| compound | space group | system | method | remark | result | observed |
|---|---|---|---|---|---|---|
| TaTi4N5 | No. 12 | no spin | r2SCAN meta-GGA | - | volume 9.7 Å³/atom | - |
| Co4LaK2Ge4 | No. 139 | - | r2SCAN+rVV10 | - | mean surface energy of the equilibrium shape 0.34 J/m²; share of the equilibrium shape on its main form of face 78 %; flatness of the equilibrium shape 7.4; elongation of the equilibrium shape 1; sphericity of the equilibrium shape 0.52; formation energy of a 5 nm particle -0.154 eV per atom | - |
| ZrPt5Si | P4/mmm | - | r2SCAN meta-GGA | - | bulk modulus 236 GPa | - |
| BaRu2O6 | P-31m | - | HSE06 hybrid DFT | - | calculated band gap 2.19 eV | - |
| BiSiAsO6 | No. 149 | (11-20) slab | r2SCAN meta-GGA | - | surface energy 0.99 J/m2 | - |
| LiBaTeI | P-3m1 | - | HSE06 hybrid DFT | - | calculated band gap 3.37 eV | - |
| CsBaCaH3S | P4/nmm | - | HSE06 hybrid DFT | - | calculated band gap 3.77 eV | - |
| HfC (hafnium monocarbide) | No. 194 | - | r2SCAN meta-GGA | - | density 12.67 g/cm³; cohesive energy 7.95 eV/atom; states at Fermi level 0.15 per eV per atom | HfC (NaCl-type, Fm-3m): cohesive energy = 7.985 eV per atom; HfC (rock salt, Fm-3m): density = 12.67 g/cm³ (theoretical density) |
| Be2Y2O5 | No. 15 | - | r2SCAN meta-GGA | - | formation energy -3.40 eV/atom | - |
| ZnBeGe2As4 | No. 112 | (100) slab | r2SCAN meta-GGA | - | surface energy 0.99 J/m2 | - |
| SrHf8C2N8 | P21/m | - | r2SCAN meta-GGA | - | calculated band gap 0.00 eV | - |
| MnBi2O4 | No. 135 | - | HSE06 hybrid DFT | - | calculated band gap 1.78 eV | - |
| SmLaCs2S4 | No. 51 | - | r2SCAN meta-GGA | 4f moments left out | magnetic moment 0.00 μB/atom | - |
| Se2S6 (diselenium hexasulfide) | No. 70 | - | r2SCAN+rVV10 | - | shear modulus 8 GPa; Young's modulus 19 GPa | - |
| IrGa2Cu3O6 | No. 12 | - | r2SCAN+U | - | calculated least direct gap 1.32 eV | - |
| LuHf2O4N | Cmcm | - | HSE06 hybrid DFT | - | calculated least direct gap 5.57 eV; calculated band gap with spin-orbit coupling 5.20 eV; density 8.82 g/cm³; energy above competing phases 29 meV/atom | - |
| Ga7ZnAg8O16 | No. 166 | - | r2SCAN meta-GGA | - | bulk modulus 157 GPa | - |
| Ge11RuSi12O48 | C2 | (20-1) surface | r2SCAN meta-GGA | - | surface energy 0.94 J/m2 | - |
| D03 W3Ta | - | - | r2SCAN+rVV10 | - | density 18.79 g/cm³; energy above competing phases 6 meV/atom; cohesive energy 8.47 eV/atom; states at Fermi level 0.40 per eV per atom | - |
| Bi8Ag7CsF32 | No. 123 | (100) slab | r2SCAN meta-GGA | - | surface energy 0.31 J/m2 | - |
| Ba3LiTeF5 | No. 129 | - | G₀W₀@r2SCAN | - | calculated band gap by G0W0 4.61 eV | - |
| chalcopyrite copper gallium ditelluride | - | - | HSE06+D3 | - | calculated band gap 1.57 eV | band gap = 1.23 eV (chalcopyrite) |
| In2Ru4Ta3 | No. 139 | - | r2SCAN meta-GGA | - | density 12.64 g/cm³; energy above competing phases 95 meV/atom; cohesive energy 6.26 eV/atom; states at Fermi level 0.65 per eV per atom | - |
| Lu3Ba4NaH6O6 | No. 148 | - | r2SCAN+U, at the ground state's structure | - | estimated depth of Ce³⁺'s 5d level below the conduction band 0.75 eV | - |